First-principles data

## BaCd (Pm-3m), r2SCAN structure
HSE06 results
ballistic conductance per unit area across the (001) plane: 0.424 ×10¹⁵ S/m²
ballistic conductance per unit area across the (110) plane: 0.461 ×10¹⁵ S/m²
ballistic conductance per unit area across the (111) plane: 0.484 ×10¹⁵ S/m²

## V3PN (No. 63)
RPBE results
remark: not checked against measurements
ballistic conductance per unit area across the (111) plane: 0.774 ×10¹⁵ S/m²
average Sharvin conductance per unit area over all plane orientations: 0.711 ×10¹⁵ S/m²

## BaMg2Pb2 (P4/nmm), r2SCAN structure
r²SCAN results
ballistic conductance per unit area across the (001) plane: 0.0384 ×10¹⁵ S/m²
ballistic conductance per unit area across the (100) plane: 0.328 ×10¹⁵ S/m²
ballistic conductance per unit area across the (110) plane: 0.285 ×10¹⁵ S/m²
ballistic conductance per unit area across the (101) plane: 0.305 ×10¹⁵ S/m²
ballistic conductance per unit area across the (111) plane: 0.275 ×10¹⁵ S/m²

## Heusler LiPd2Ge (Fm-3m), r2SCAN structure
r²SCAN results
remark: the lattice has imaginary phonons at 295 K in one or more functionals
ballistic conductance per unit area across the (001) plane: 0.962 ×10¹⁵ S/m²
ballistic conductance per unit area across the (110) plane: 0.949 ×10¹⁵ S/m²
ballistic conductance per unit area across the (111) plane: 0.959 ×10¹⁵ S/m²

## CaAuGa (No. 62), relaxed using the r2SCAN functional, b the shortest axis and c the longest
r²SCAN with spin–orbit coupling results
ballistic conductance per unit area across the (001) plane: 0.366 ×10¹⁵ S/m²
ballistic conductance per unit area across the (100) plane: 0.278 ×10¹⁵ S/m²
ballistic conductance per unit area across the (010) plane: 0.412 ×10¹⁵ S/m²
ballistic conductance per unit area across the (110) plane: 0.382 ×10¹⁵ S/m²
ballistic conductance per unit area across the (101) plane: 0.348 ×10¹⁵ S/m²
ballistic conductance per unit area across the (011) plane: 0.422 ×10¹⁵ S/m²

## antiperovskite Y3TlC, DFT-r2SCAN optimised crystal structure
r²SCAN with spin–orbit coupling results
remark: its Fermi surface is small, so slight doping could change this greatly
ballistic conductance per unit area across the (001) plane: 0.0140 ×10¹⁵ S/m²
ballistic conductance per unit area across the (110) plane: 0.0132 ×10¹⁵ S/m²
ballistic conductance per unit area across the (111) plane: 0.0134 ×10¹⁵ S/m²

## fluorite-type LaH2 (Fm-3m), r2SCAN structure
LAK results
ballistic conductance per unit area across the (001) plane: 0.412 ×10¹⁵ S/m²
ballistic conductance per unit area across the (110) plane: 0.426 ×10¹⁵ S/m²
ballistic conductance per unit area across the (111) plane: 0.450 ×10¹⁵ S/m²

## beta-LuAlB4, relaxed using the r2SCAN functional, c the shortest axis and b the longest
r²SCAN results
ballistic conductance per unit area across the (111) plane: 0.442 ×10¹⁵ S/m²

## L21 ScPt2In, DFT-r2SCAN optimised crystal structure
HSE06 results
remark: the lattice has imaginary phonons at 295 K in one or more functionals
ballistic conductance per unit area across the (001) plane: 0.688 ×10¹⁵ S/m²
ballistic conductance per unit area across the (110) plane: 0.755 ×10¹⁵ S/m²
ballistic conductance per unit area across the (111) plane: 0.800 ×10¹⁵ S/m²

## Ti2P (No. 189), DFT-r2SCAN optimised crystal structure
LAK results
ballistic conductance per unit area across the (0001) plane: 0.322 ×10¹⁵ S/m²
ballistic conductance per unit area across the (10-10) plane: 0.358 ×10¹⁵ S/m²
ballistic conductance per unit area across the (11-20) plane: 0.356 ×10¹⁵ S/m²
ballistic conductance per unit area across the (10-11) plane: 0.336 ×10¹⁵ S/m²

## BaCu2Ga (No. 166), DFT-r2SCAN optimised crystal structure
r²SCAN with spin–orbit coupling results
ballistic conductance per unit area across the (0001) plane: 0.188 ×10¹⁵ S/m²
ballistic conductance per unit area across the (10-10) plane: 0.628 ×10¹⁵ S/m²
ballistic conductance per unit area across the (11-20) plane: 0.609 ×10¹⁵ S/m²
ballistic conductance per unit area across the (10-11) plane: 0.618 ×10¹⁵ S/m²

## Pt5CdAs (No. 123), DFT-r2SCAN optimised crystal structure
HSE06 results
ballistic conductance per unit area across the (001) plane: 0.402 ×10¹⁵ S/m²
ballistic conductance per unit area across the (100) plane: 0.462 ×10¹⁵ S/m²
ballistic conductance per unit area across the (110) plane: 0.464 ×10¹⁵ S/m²
ballistic conductance per unit area across the (101) plane: 0.465 ×10¹⁵ S/m²
ballistic conductance per unit area across the (111) plane: 0.470 ×10¹⁵ S/m²

## ZrIr (No. 63)
TASK results
remark: not checked against measurements
ballistic conductance per unit area across the (001) plane: 0.360 ×10¹⁵ S/m²
ballistic conductance per unit area across the (100) plane: 0.617 ×10¹⁵ S/m²
ballistic conductance per unit area across the (010) plane: 0.207 ×10¹⁵ S/m²
ballistic conductance per unit area across the (110) plane: 0.610 ×10¹⁵ S/m²
ballistic conductance per unit area across the (101) plane: 0.558 ×10¹⁵ S/m²
ballistic conductance per unit area across the (011) plane: 0.354 ×10¹⁵ S/m²

## NbRh (P4/mmm), r2SCAN structure
LAK results
remark: the lattice has imaginary phonons at 295 K in one or more functionals
ballistic conductance per unit area across the (001) plane: 1.16 ×10¹⁵ S/m²
ballistic conductance per unit area across the (100) plane: 1.18 ×10¹⁵ S/m²
ballistic conductance per unit area across the (110) plane: 1.27 ×10¹⁵ S/m²
ballistic conductance per unit area across the (101) plane: 1.31 ×10¹⁵ S/m²
ballistic conductance per unit area across the (111) plane: 1.33 ×10¹⁵ S/m²

## C15 Al2Ca (Fd-3m), r2SCAN structure
HSE06 results
ballistic conductance per unit area across the (001) plane: 0.662 ×10¹⁵ S/m²
ballistic conductance per unit area across the (110) plane: 0.658 ×10¹⁵ S/m²
ballistic conductance per unit area across the (111) plane: 0.611 ×10¹⁵ S/m²

## BaAlGe (No. 187), DFT-r2SCAN optimised crystal structure
r²SCAN with spin–orbit coupling results
remark: the lattice has imaginary phonons at 295 K in one or more functionals
ballistic conductance per unit area across the (0001) plane: 0.211 ×10¹⁵ S/m²
ballistic conductance per unit area across the (10-10) plane: 0.381 ×10¹⁵ S/m²
ballistic conductance per unit area across the (11-20) plane: 0.377 ×10¹⁵ S/m²
ballistic conductance per unit area across the (10-11) plane: 0.338 ×10¹⁵ S/m²